Computed values

When a Si vacancy with N in place of C beside it near the interface of SiO2 on the polar faces of 4H-SiC (3.2 Å into the 4H-SiC from its (0001) silicon-face interface with SiO2 (interface 1)) is calculated with HISS (remark: one site in one model; the defect moves or rebonds away from this site; its rebonding leaves an atom further out short of a bond; a broken-symmetry spin state; the same calculation in HSE06 missed its lab check), the E(+3/0) − EV in terms of the 4H-SiC valence band edge is 0.39 eV.